Relaxed structures from a DFT study of these cases:
- a Si dangling bond (backed by three N) with Al in place of the Si near the interface of Si3N4 on the polar faces of GaN
- a Si dangling bond (backed by three N) near the interface of Si3N4 on the polar faces of GaN

They can include metastable forms and reference structures, such as a clean host or a free molecule. Learned potentials proposed many of the starting structures, and made any amorphous part.

A periodic cell (AlGa75H20N146Si49), relaxed in r2SCAN:
291
Lattice="11.4786 0 0 -0.4415 11.4701 0 -0.2932 -0.2245 23.9293" pbc="T T T"
H 7.25 10.367 0.001
N 10.136 1.245 0.444
N 0.048 6.644 0.55
N 6.905 2.204 0.659
N 9.211 4.431 0.677
N 1.663 0.432 0.85
N 6.144 4.946 0.848
N 2.171 8.871 0.835
N 10.525 9.647 0.782
N 4.298 11.099 0.779
N 3.809 2.691 0.874
N 0.769 3.572 0.851
N 3.054 5.78 0.883
N 8.296 7.379 0.928
N 5.269 8.085 0.859
N 7.394 10.483 0.993
Ga 8.743 2.555 1.237
Ga 6.501 0.383 1.348
Ga 4.786 6.236 1.336
Ga 10.131 7.847 1.341
Ga 9.227 10.991 1.318
Ga 0.392 1.691 1.365
Ga 10.967 4.894 1.423
Ga 1.795 7.042 1.377
Ga 0.83 10.181 1.389
Ga 3.346 0.888 1.474
Ga 2.571 4.093 1.475
Ga 7.834 5.578 1.462
Ga 6.989 8.658 1.531
Ga 3.928 9.337 1.492
Ga 5.561 3.246 1.626
N 8.769 2.52 3.244
N 6.528 0.263 3.324
N 0.345 1.757 3.342
N 10.966 4.846 3.344
N 10.105 7.862 3.306
N 9.215 10.955 3.292
N 3.457 0.957 3.421
N 2.567 4.014 3.422
N 7.882 5.574 3.396
N 4.817 6.335 3.36
N 1.693 7.106 3.359
N 6.997 8.644 3.44
N 3.912 9.383 3.408
N 0.807 10.132 3.363
N 5.629 3.267 3.501
Ga 1.665 0.456 3.997
Ga 10.08 1.254 3.985
Ga 7.015 2.009 4.007
Ga 0.797 3.526 4.006
Ga 9.207 4.29 3.981
Ga 6.104 5.079 4.039
Ga 3.035 5.825 3.976
Ga -0.053 6.619 4.019
Ga 8.348 7.363 4.01
Ga 5.228 8.093 4.043
Ga 2.122 8.878 4.023
Ga 10.523 9.658 3.975
Ga 7.438 10.462 3.973
Ga 4.35 11.18 4.036
Ga 3.854 2.734 4.087
N 10.085 1.24 5.949
N 9.211 4.284 5.932
N 3.021 5.818 5.948
N 10.521 9.662 5.934
N 7.441 10.436 5.933
N 1.68 0.467 5.966
N 7.008 1.998 5.955
N 3.887 2.751 6.017
N 0.804 3.523 5.96
N 6.112 5.052 5.977
N -0.071 6.597 5.965
N 8.339 7.364 5.953
N 5.225 8.109 5.982
N 2.128 8.891 5.97
N 4.347 11.176 5.984
Ga 6.555 0.217 6.611
Ga 3.44 0.967 6.633
Ga 0.374 1.744 6.627
Ga 8.765 2.508 6.6
Ga 5.667 3.262 6.602
Ga 2.566 4.043 6.616
Ga 10.975 4.802 6.594
Ga 7.884 5.571 6.566
Ga 4.779 6.318 6.606
Ga 1.711 7.098 6.593
Ga 10.098 7.892 6.602
Ga 6.999 8.644 6.568
Ga 3.895 9.385 6.605
Ga 0.802 10.161 6.624
Ga 9.205 10.925 6.601
N 8.758 2.507 8.546
N 10.989 4.8 8.545
N 7.88 5.577 8.502
N 1.715 7.098 8.535
N 6.995 8.64 8.514
N 3.891 9.368 8.546
N 6.545 0.203 8.566
N 3.443 0.971 8.584
N 0.385 1.736 8.599
N 5.665 3.247 8.55
N 2.572 4.03 8.569
N 4.786 6.301 8.551
N 10.106 7.915 8.55
N 0.813 10.157 8.593
N 9.21 10.919 8.563
Ga 9.203 4.313 9.134
Ga -0.056 6.611 9.14
Ga 8.332 7.366 9.122
Ga 5.233 8.095 9.141
Ga 10.084 1.234 9.199
Ga 6.99 1.988 9.194
Ga 3.894 2.758 9.221
Ga 0.829 3.523 9.248
Ga 6.127 5.029 9.16
Ga 3.011 5.812 9.205
Ga 2.133 8.868 9.222
Ga 7.442 10.406 9.192
Ga 4.316 11.147 9.184
Ga 1.703 0.449 9.288
Ga 10.541 9.689 9.285
N 8.344 7.383 11.037
N 10.062 1.246 11.137
N 9.197 4.346 11.056
N 6.141 4.99 11.11
N 3.005 5.808 11.148
N -0.06 6.64 11.059
N 5.247 8.054 11.077
N 4.277 11.098 11.117
N 6.992 1.965 11.159
N 3.895 2.761 11.174
N 0.826 3.531 11.243
N 2.147 8.837 11.178
N 7.43 10.399 11.158
N 1.716 0.432 11.268
N 10.553 9.747 11.318
Ga 6.476 0.159 11.72
Ga 8.773 2.568 11.7
Ga 10.96 4.873 11.656
Ga 7.87 5.628 11.72
Ga 4.797 6.257 11.707
Ga 10.091 7.902 11.735
Ga 6.999 8.592 11.707
Ga 5.667 3.222 11.779
Ga 1.674 7.056 11.819
Ga 3.932 9.287 11.756
Ga 3.488 0.969 11.869
Ga 0.349 1.715 11.856
Ga 2.604 4.057 11.927
Ga 9.126 11.004 11.874
Ga 0.93 10.106 12.011
H 3.755 1.117 13.446
H 0.203 1.517 13.392
N 6.106 -0.01 13.551
N 8.947 2.948 13.551
N 10.795 5.197 13.587
N 8.084 5.773 13.635
N 5.016 6.1 13.601
N 10 7.817 13.633
N 6.987 8.28 13.596
N 1.404 7.12 13.741
N 4.062 8.677 13.745
N 2.955 4.272 13.798
N 9.029 -0.014 13.932
N 5.583 3.13 13.866
H -0.013 4.531 14.004
N 1.572 9.806 13.955
H 6.555 3.379 14.086
Si 9.152 4.569 14.084
H 4.264 9.613 14.13
Si 8.403 7.416 14.154
Si 5.499 7.606 14.198
Si -0.216 6.831 14.268
H 0.451 2.653 14.448
Si 4.56 4.646 14.356
Si 2.388 8.326 14.484
H 9.328 10.959 14.481
Si 5.605 1.322 14.582
Si 6.963 11.163 14.622
Si 8.839 1.707 14.71
N 0.555 3.393 15.148
Si 0.897 10.588 15.247
N 7.262 1.364 15.281
Si 2.179 3.897 15.266
N 1.522 0.795 15.496
N 10.672 10.633 15.671
N 3.373 2.728 15.843
N 9.208 4.319 15.75
N 4.659 0.447 15.903
N 10.101 1.826 15.906
N 5.698 7.639 15.908
N 8.471 7.845 15.861
N 6.597 10.164 15.933
N -0.385 6.773 16.017
N 4.713 4.825 16.085
Si 10.619 3.449 16.172
N 2.808 8.024 16.17
Si -0.099 0.792 16.277
Si 3.022 1.165 16.272
H 9.046 5.103 16.367
N 1.958 5.244 16.396
Si 7.042 8.576 16.448
Si 9.808 7.566 16.902
Si 4.38 7.91 16.907
N 1.292 10.014 16.887
Si 5.273 10.853 16.924
Si 4.544 3.332 16.976
H 6.44 2.058 17.084
Si 3.451 5.382 17.205
Si 0.507 5.736 17.154
Si -0.361 10.182 17.291
N 4.249 9.563 17.527
N 11.082 4.191 17.614
Si 2.514 9.154 17.597
N 5.698 2.356 17.722
N 2.585 1.335 17.917
H 6.809 6.046 17.857
N 10.311 8.898 17.935
N -0.139 0.301 17.998
N 9.403 6.417 18.096
N 4.072 6.681 18.109
N 6.828 0.108 18.185
N 3.5 3.987 18.194
N 7.087 8.753 18.16
H 2.027 0.6 18.324
N 0.614 6.726 18.59
H 8.747 2.119 18.657
Si 7.931 5.97 18.806
Si 2.698 2.705 18.933
Si 7.362 10.352 18.883
Si 10.064 3.87 19.048
N 9.649 2.186 19.124
Si 5.86 1.268 19.163
N 8.356 4.398 19.315
N 2.115 8.832 19.328
Si 10.366 0.664 19.413
Si 10.578 6.489 19.378
N 8.98 10.655 19.484
Si 10.113 9.28 19.635
Si 6.518 8.105 19.728
Si 4.302 6.237 19.837
Si 1.624 7.248 19.936
N 4.966 -0.124 19.966
N 1.351 3.009 19.991
N 3.897 2.244 20.054
N 10.942 4.949 20.08
N 5.445 4.877 20.191
N 2.578 5.838 20.272
N 7.519 6.845 20.264
N 9.916 7.757 20.318
N 4.911 7.892 20.283
N 6.646 9.736 20.325
N 6.414 2.424 20.393
N 2.147 0.297 20.507
Si 7.152 3.978 20.451
Si 1.149 4.638 20.619
N -0.026 9.875 20.588
Si 1.72 10.037 20.581
Si 3.779 0.712 20.795
Si 4.898 3.359 20.796
Si 4.776 9.694 20.806
N 10.996 0.919 21.129
Si 1.137 1.574 21.06
H -0.384 10.688 21.105
Si 8.718 7.367 21.477
H 0.175 8.216 21.51
N 0.726 7.358 21.557
N 3.124 9.807 21.687
Si 7.262 10.08 21.921
H 7.562 0.906 22.018
N 8.372 0.284 22.106
N 7.535 4.103 22.142
N 0.804 4.821 22.332
N 8.227 8.748 22.329
N 4.51 3.489 22.44
N 9.586 6.029 22.364
N 5.522 10.11 22.411
N 4.036 0.866 22.483
Si 9.816 1.259 22.489
N 10.199 3.016 22.533
N 1.672 2.259 22.557
Si -0.127 6.237 22.654
Si 9.062 4.381 22.812
Si 4.023 10.768 22.952
Si 3.406 2.338 23.065
Si 0.416 3.341 23.056
Al 6.154 3.622 23.276
H 1.933 8.638 23.742
H 10.161 9.404 23.69
H 7.951 7.283 23.843
H 5.012 7.951 23.77

A periodic cell (AlGa75H20N146Si49, charge +1, net moment 1 μB), relaxed in r2SCAN:
291
Lattice="11.4786 0 0 -0.4415 11.4701 0 -0.2932 -0.2245 23.9293" pbc="T T T"
N 10.133 1.241 0.439
N 0.042 6.637 0.547
N 6.901 2.202 0.652
N 9.213 4.422 0.673
N 1.661 0.43 0.839
N 0.765 3.565 0.847
N 6.148 4.935 0.84
N 5.266 8.084 0.839
N 2.171 8.869 0.819
N 10.521 9.642 0.772
N 4.297 11.095 0.772
N 3.807 2.686 0.868
N 8.287 7.372 0.916
N 3.05 5.771 1.021
N 7.389 10.482 0.983
Ga 8.742 2.545 1.235
Ga 6.499 0.38 1.347
Ga 4.87 6.252 1.348
Ga 10.114 7.848 1.337
Ga 9.222 10.986 1.311
Ga 0.377 1.672 1.362
Ga 10.956 4.884 1.424
Ga 1.721 7.095 1.4
Ga 0.819 10.185 1.381
Ga 3.345 0.871 1.469
Ga 2.538 3.991 1.506
Ga 7.846 5.569 1.457
Ga 6.995 8.663 1.522
Ga 3.927 9.342 1.485
Ga 5.564 3.233 1.625
N 8.765 2.513 3.238
N 6.524 0.258 3.318
N 0.343 1.75 3.336
N 10.962 4.838 3.341
N 4.796 6.323 3.335
N 1.695 7.091 3.348
N 10.102 7.854 3.298
N 9.211 10.947 3.284
N 3.453 0.952 3.413
N 2.563 4.014 3.422
N 7.875 5.568 3.388
N 6.99 8.636 3.428
N 3.907 9.377 3.397
N 0.804 10.123 3.352
N 5.625 3.26 3.495
Ga 1.661 0.448 3.999
Ga 10.075 1.245 3.986
Ga 7.015 2 4.01
Ga 0.78 3.514 4.016
Ga 9.199 4.28 3.983
Ga 6.104 5.066 4.038
Ga 3.027 5.816 4.01
Ga -0.069 6.608 4.022
Ga 8.343 7.357 4.01
Ga 5.224 8.096 4.04
Ga 2.121 8.881 4.025
Ga 10.518 9.653 3.975
Ga 7.435 10.457 3.973
Ga 4.349 11.177 4.037
Ga 3.859 2.719 4.094
N 10.082 1.234 5.944
N 9.207 4.278 5.928
N 8.336 7.358 5.947
N 10.519 9.655 5.928
N 7.438 10.429 5.927
N 1.678 0.459 5.962
N 7.004 1.992 5.951
N 3.883 2.745 6.014
N 0.802 3.516 5.958
N 6.106 5.049 5.967
N 3.018 5.811 5.952
N -0.07 6.591 5.958
N 5.221 8.098 5.969
N 2.125 8.881 5.962
N 4.344 11.168 5.979
Ga 6.553 0.211 6.614
Ga 3.437 0.958 6.638
Ga 0.37 1.734 6.632
Ga 8.763 2.5 6.603
Ga 5.665 3.255 6.606
Ga 2.562 4.032 6.628
Ga 10.971 4.796 6.598
Ga 7.881 5.566 6.567
Ga 4.779 6.313 6.617
Ga 1.706 7.094 6.603
Ga 10.094 7.887 6.604
Ga 6.997 8.638 6.569
Ga 3.893 9.378 6.607
Ga 0.797 10.154 6.627
Ga 9.202 10.918 6.603
N 8.757 2.501 8.544
N 5.663 3.242 8.547
N 10.988 4.794 8.542
N 7.877 5.57 8.498
N 1.714 7.092 8.535
N 10.105 7.908 8.547
N 6.993 8.633 8.509
N 3.89 9.36 8.541
N 6.543 0.196 8.563
N 3.442 0.965 8.582
N 0.384 1.73 8.596
N 2.571 4.024 8.571
N 4.785 6.295 8.551
N 0.812 10.149 8.59
N 9.208 10.912 8.56
Ga 9.201 4.306 9.137
Ga -0.058 6.605 9.145
Ga 8.33 7.36 9.124
Ga 5.233 8.089 9.147
Ga 10.082 1.227 9.203
Ga 6.99 1.982 9.197
Ga 3.894 2.751 9.227
Ga 6.127 5.022 9.166
Ga 3.01 5.806 9.212
Ga 2.133 8.863 9.227
Ga 7.441 10.4 9.194
Ga 4.315 11.141 9.188
Ga 1.701 0.442 9.292
Ga 0.826 3.516 9.254
Ga 10.54 9.683 9.289
N 8.344 7.376 11.036
N 10.062 1.24 11.137
N 9.198 4.34 11.055
N 6.142 4.984 11.111
N 3.006 5.802 11.15
N -0.059 6.634 11.06
N 5.247 8.048 11.078
N 4.277 11.091 11.117
N 6.993 1.959 11.158
N 3.896 2.754 11.175
N 0.826 3.525 11.243
N 2.148 8.831 11.178
N 7.43 10.393 11.157
N 1.715 0.426 11.266
N 10.553 9.741 11.316
Ga 6.476 0.154 11.722
Ga 8.774 2.563 11.703
Ga 10.96 4.867 11.661
Ga 7.871 5.622 11.724
Ga 4.798 6.252 11.711
Ga 10.092 7.896 11.738
Ga 7 8.586 11.71
Ga 5.667 3.215 11.782
Ga 1.675 7.05 11.822
Ga 3.933 9.281 11.761
Ga 3.486 0.961 11.872
Ga 0.349 1.709 11.859
Ga 2.604 4.05 11.931
Ga 9.127 10.999 11.878
Ga 0.93 10.1 12.013
H 3.744 1.107 13.447
H 0.206 1.513 13.394
N 6.109 -0.013 13.553
N 8.95 2.943 13.553
N 10.798 5.191 13.59
N 8.087 5.768 13.637
N 5.019 6.095 13.603
N 10.004 7.812 13.634
N 6.991 8.276 13.597
N 1.408 7.115 13.742
N 4.066 8.672 13.746
N 2.959 4.266 13.8
N 9.034 -0.019 13.931
N 5.587 3.124 13.867
H -0.009 4.526 14.007
N 1.576 9.802 13.954
H 6.56 3.374 14.086
Si 9.155 4.564 14.088
H 4.268 9.609 14.131
Si 8.408 7.41 14.155
Si 5.503 7.601 14.199
Si -0.211 6.826 14.269
Si 4.565 4.64 14.358
H 0.453 2.65 14.455
Si 2.392 8.322 14.483
H 9.333 10.954 14.48
Si 5.614 1.319 14.586
Si 6.969 11.158 14.621
Si 8.844 1.703 14.713
N 0.559 3.389 15.155
Si 0.903 10.586 15.246
N 7.268 1.358 15.285
Si 2.184 3.892 15.269
N 1.528 0.793 15.497
N 10.677 10.63 15.671
N 3.379 2.725 15.848
N 9.213 4.316 15.754
N 4.665 0.445 15.906
N 10.105 1.823 15.911
N 5.703 7.633 15.909
N 8.477 7.839 15.863
N 6.602 10.159 15.934
N -0.378 6.769 16.019
N 4.72 4.821 16.088
Si 10.622 3.446 16.178
N 2.814 8.022 16.172
Si -0.093 0.79 16.275
Si 3.028 1.162 16.274
H 9.046 5.101 16.369
N 1.964 5.24 16.398
Si 7.047 8.571 16.447
Si 9.814 7.562 16.902
Si 4.386 7.908 16.907
N 1.298 10.014 16.888
Si 5.279 10.849 16.921
Si 4.551 3.33 16.979
H 6.443 2.053 17.084
Si 3.459 5.38 17.204
Si 0.513 5.733 17.154
Si -0.355 10.179 17.289
N 4.256 9.56 17.531
N 11.086 4.189 17.623
Si 2.521 9.154 17.593
N 5.706 2.353 17.728
N 2.59 1.333 17.92
H 6.815 6.041 17.861
N 10.321 8.893 17.937
N -0.133 0.297 17.998
N 9.411 6.415 18.101
N 4.076 6.679 18.11
N 6.841 0.104 18.184
N 3.508 3.988 18.199
N 7.095 8.747 18.16
H 2.026 0.599 18.322
H 8.767 2.119 18.633
N 0.623 6.719 18.596
Si 7.939 5.967 18.808
Si 2.699 2.706 18.93
Si 7.372 10.346 18.879
N 9.652 2.183 19.132
Si 10.073 3.866 19.056
Si 5.879 1.261 19.159
N 8.366 4.398 19.325
N 2.121 8.831 19.329
Si 10.371 0.658 19.408
Si 10.585 6.488 19.38
N 8.988 10.649 19.487
Si 10.122 9.277 19.634
Si 6.524 8.102 19.725
Si 4.31 6.238 19.832
Si 1.634 7.248 19.933
N 4.975 -0.12 19.967
N 1.349 3.009 19.991
N 3.881 2.254 20.07
N 10.954 4.949 20.096
N 5.452 4.878 20.196
N 2.587 5.838 20.283
N 7.524 6.844 20.267
N 9.926 7.754 20.324
N 4.918 7.89 20.285
N 6.651 9.734 20.324
N 6.41 2.423 20.4
Si 7.153 3.977 20.449
N 2.153 0.294 20.508
Si 1.165 4.64 20.617
N -0.019 9.87 20.594
Si 1.725 10.036 20.579
Si 3.784 0.715 20.787
Si 4.895 3.363 20.794
Si 4.784 9.691 20.8
N 11.001 0.917 21.128
Si 1.141 1.571 21.052
H -0.378 10.681 21.112
Si 8.72 7.37 21.473
H 0.188 8.22 21.516
N 0.735 7.36 21.567
N 3.13 9.803 21.687
Si 7.269 10.078 21.917
H 7.572 0.909 21.959
N 8.374 0.286 22.101
N 7.539 4.095 22.144
N 8.232 8.746 22.335
N 4.504 3.497 22.447
N 0.833 4.827 22.352
N 9.589 6.025 22.367
N 5.529 10.104 22.412
N 4.046 0.865 22.48
Si 9.819 1.254 22.476
N 10.208 3.017 22.532
N 1.673 2.256 22.556
Si -0.131 6.237 22.639
Si 9.065 4.377 22.806
Si 4.029 10.763 22.941
Si 0.416 3.334 23.047
Si 3.404 2.33 23.052
Al 6.163 3.594 23.269
H 1.926 8.639 23.725
H 10.15 9.397 23.679
H 7.945 7.281 23.831
H 5.02 7.96 23.751
H 6.939 10.15 23.921

A periodic cell (AlGa75H20N146Si49, charge +2), relaxed in r2SCAN:
291
Lattice="11.4786 0 0 -0.4415 11.4701 0 -0.2932 -0.2245 23.9293" pbc="T T T"
H 7.262 10.354 -0.001
N 10.137 1.248 0.45
N 0.047 6.641 0.545
N 6.912 2.196 0.644
N 9.212 4.425 0.671
N 6.15 4.937 0.839
N 2.174 8.868 0.827
N 10.526 9.646 0.775
N 4.298 11.097 0.778
N 1.663 0.438 0.87
N 3.81 2.687 0.872
N 0.772 3.57 0.851
N 3.057 5.771 0.918
N 8.297 7.374 0.924
N 5.271 8.081 0.852
N 7.397 10.478 0.991
Ga 8.748 2.553 1.253
Ga 4.813 6.236 1.339
Ga 10.127 7.848 1.345
Ga 9.229 10.987 1.324
Ga 6.506 0.373 1.36
Ga 0.379 1.696 1.38
Ga 10.963 4.891 1.427
Ga 1.78 7.052 1.382
Ga 0.827 10.171 1.387
Ga 3.358 0.884 1.487
Ga 2.565 4.065 1.49
Ga 7.84 5.575 1.465
Ga 6.993 8.653 1.535
Ga 3.931 9.332 1.494
Ga 5.567 3.239 1.629
N 8.77 2.516 3.245
N 6.53 0.259 3.324
N 0.348 1.754 3.345
N 10.967 4.842 3.342
N 4.813 6.327 3.35
N 10.108 7.859 3.304
N 9.217 10.952 3.291
N 3.458 0.953 3.422
N 2.569 4.013 3.424
N 7.883 5.569 3.393
N 1.697 7.098 3.352
N 6.998 8.639 3.439
N 3.914 9.379 3.405
N 0.811 10.132 3.355
N 5.632 3.261 3.497
Ga 1.666 0.452 4.006
Ga 10.08 1.249 3.991
Ga 7.018 2.003 4.014
Ga 0.794 3.523 4.014
Ga 9.207 4.287 3.986
Ga 6.108 5.073 4.041
Ga 3.036 5.821 3.99
Ga -0.055 6.614 4.02
Ga 8.351 7.359 4.012
Ga 5.23 8.09 4.043
Ga 2.125 8.877 4.023
Ga 10.524 9.655 3.977
Ga 7.442 10.456 3.977
Ga 4.354 11.174 4.041
Ga 3.86 2.729 4.093
N 10.088 1.237 5.949
N 9.213 4.281 5.933
N 10.525 9.658 5.932
N 7.444 10.432 5.932
N 1.683 0.463 5.968
N 7.009 1.994 5.956
N 3.889 2.748 6.018
N 0.807 3.519 5.962
N 6.113 5.049 5.975
N 3.023 5.814 5.95
N -0.066 6.593 5.962
N 8.342 7.36 5.951
N 5.226 8.103 5.977
N 2.128 8.886 5.966
N 4.348 11.172 5.984
Ga 6.558 0.213 6.611
Ga 3.442 0.962 6.636
Ga 0.376 1.739 6.631
Ga 8.768 2.504 6.602
Ga 5.67 3.258 6.604
Ga 2.568 4.039 6.62
Ga 10.976 4.799 6.595
Ga 7.886 5.568 6.565
Ga 4.782 6.315 6.609
Ga 1.712 7.095 6.595
Ga 10.1 7.889 6.6
Ga 7.002 8.639 6.566
Ga 3.897 9.38 6.603
Ga 0.804 10.157 6.626
Ga 9.208 10.921 6.6
N 8.761 2.503 8.547
N 10.992 4.797 8.545
N 7.882 5.573 8.501
N 1.718 7.094 8.536
N 10.11 7.911 8.548
N 6.997 8.635 8.511
N 3.893 9.363 8.544
N 6.547 0.198 8.565
N 3.446 0.969 8.587
N 0.39 1.733 8.601
N 5.667 3.244 8.552
N 2.575 4.027 8.573
N 4.788 6.297 8.553
N 0.817 10.155 8.595
N 9.214 10.916 8.561
Ga 9.205 4.308 9.131
Ga -0.054 6.608 9.137
Ga 8.335 7.363 9.117
Ga 5.237 8.092 9.137
Ga 10.087 1.231 9.198
Ga 6.995 1.983 9.19
Ga 3.897 2.755 9.218
Ga 0.83 3.519 9.246
Ga 6.131 5.026 9.156
Ga 3.014 5.809 9.202
Ga 2.136 8.865 9.218
Ga 7.447 10.401 9.184
Ga 4.319 11.143 9.178
Ga 1.706 0.448 9.289
Ga 10.544 9.685 9.277
N 8.347 7.38 11.035
N 10.068 1.244 11.138
N 9.199 4.341 11.055
N 6.146 4.988 11.11
N -0.057 6.637 11.059
N 5.25 8.05 11.077
N 4.28 11.094 11.115
N 6.996 1.958 11.159
N 3.899 2.759 11.18
N 0.83 3.53 11.246
N 3.01 5.804 11.153
N 2.149 8.833 11.178
N 7.436 10.393 11.152
N 1.724 0.433 11.28
N 10.557 9.744 11.315
Ga 10.96 4.87 11.649
Ga 6.484 0.15 11.706
Ga 8.777 2.564 11.695
Ga 7.876 5.626 11.709
Ga 4.805 6.255 11.697
Ga 10.094 7.9 11.726
Ga 7.003 8.59 11.701
Ga 3.935 9.282 11.744
Ga 5.677 3.22 11.765
Ga 1.676 7.053 11.807
Ga 3.5 0.964 11.861
Ga 0.351 1.715 11.859
Ga 2.606 4.052 11.909
Ga 9.131 11 11.862
Ga 0.928 10.104 11.995
H 0.204 1.532 13.398
N 6.109 -0.037 13.539
H 3.831 1.134 13.453
N 8.939 2.945 13.551
N 10.79 5.194 13.584
N 8.08 5.774 13.632
N 5.018 6.094 13.603
N 10.002 7.81 13.63
N 6.987 8.281 13.596
N 1.412 7.102 13.742
N 4.061 8.667 13.747
N 2.969 4.273 13.813
N 9.03 -0.018 13.928
N 5.589 3.126 13.868
H -0.02 4.526 13.995
N 1.567 9.789 13.957
H 6.565 3.364 14.084
Si 9.147 4.565 14.081
Si 8.403 7.416 14.149
H 4.265 9.608 14.121
Si 5.501 7.609 14.195
Si -0.218 6.822 14.264
H 0.452 2.661 14.444
Si 4.592 4.636 14.361
Si 5.595 1.304 14.541
Si 2.392 8.319 14.474
H 9.33 10.953 14.472
Si 6.967 11.15 14.611
Si 8.833 1.699 14.702
N 0.552 3.397 15.153
Si 0.888 10.574 15.245
N 7.25 1.351 15.266
Si 2.165 3.909 15.279
N 1.517 0.784 15.491
N 10.666 10.625 15.673
N 3.349 2.736 15.848
N 9.203 4.322 15.75
N 4.655 0.453 15.896
N 10.094 1.825 15.905
N 5.699 7.629 15.908
N 8.475 7.843 15.859
N 6.593 10.155 15.927
N -0.378 6.772 16.017
N 4.729 4.813 16.093
Si 10.609 3.448 16.171
N 2.813 8.015 16.174
Si -0.111 0.787 16.27
Si 3.012 1.157 16.26
H 9.043 5.112 16.36
N 1.969 5.245 16.418
Si 7.044 8.568 16.443
Si 9.811 7.566 16.898
Si 4.387 7.905 16.908
N 1.287 10.007 16.888
Si 5.279 10.854 16.906
Si 4.546 3.322 16.968
H 6.435 2.036 17.071
Si 3.471 5.383 17.212
Si 0.499 5.737 17.159
Si -0.366 10.18 17.292
N 4.239 9.566 17.513
N 11.081 4.19 17.614
Si 2.504 9.148 17.601
N 5.676 2.308 17.705
H 6.809 6.037 17.848
N 2.579 1.337 17.909
N 10.309 8.895 17.938
N -0.14 0.298 17.998
N 9.407 6.42 18.097
N 4.082 6.682 18.114
N 6.836 0.095 18.176
N 3.516 3.979 18.199
N 7.082 8.743 18.157
H 1.97 0.622 18.283
H 8.755 2.116 18.64
N 0.612 6.725 18.596
Si 7.934 5.968 18.794
Si 2.685 2.698 18.935
Si 7.367 10.339 18.88
Si 10.066 3.863 19.047
N 9.647 2.183 19.125
Si 5.871 1.234 19.151
N 8.359 4.397 19.307
N 2.117 8.825 19.329
Si 10.363 0.661 19.413
Si 10.576 6.487 19.381
N 8.978 10.65 19.493
Si 10.109 9.278 19.634
Si 6.517 8.099 19.727
Si 4.292 6.253 19.843
Si 1.619 7.244 19.94
N 4.969 -0.119 19.96
N 1.333 3.004 19.986
N 3.865 2.251 20.071
N 10.944 4.947 20.081
N 5.436 4.887 20.201
N 6.388 2.452 20.331
N 2.578 5.835 20.271
N 7.519 6.836 20.258
N 9.909 7.753 20.321
N 4.909 7.894 20.288
N 6.645 9.73 20.322
Si 7.164 3.983 20.446
N 2.14 0.29 20.498
Si 1.145 4.634 20.621
N -0.028 9.863 20.592
Si 1.717 10.032 20.579
Si 3.769 0.708 20.788
Si 4.887 3.36 20.785
Si 4.784 9.693 20.809
N 10.992 0.906 21.129
Si 1.129 1.566 21.057
H -0.389 10.673 21.114
Si 8.712 7.353 21.484
H 0.174 8.216 21.513
N 0.717 7.353 21.552
N 3.127 9.814 21.68
Si 7.268 10.07 21.917
N 8.377 0.27 22.133
N 7.544 4.068 22.131
N 0.81 4.818 22.336
N 8.22 8.731 22.325
H 7.562 0.824 22.413
N 4.535 3.455 22.44
N 9.584 6.014 22.358
N 5.527 10.116 22.407
N 4.03 0.859 22.476
Si 9.823 1.248 22.498
N 10.209 3.009 22.529
N 1.672 2.252 22.554
Si -0.132 6.232 22.659
Si 9.069 4.366 22.812
Si 4.032 10.764 22.958
Si 3.4 2.327 23.07
Si 0.414 3.335 23.059
Al 6.179 3.591 23.289
H 1.935 8.634 23.734
H 10.158 9.402 23.683
H 7.948 7.279 23.84
H 5.019 7.946 23.764
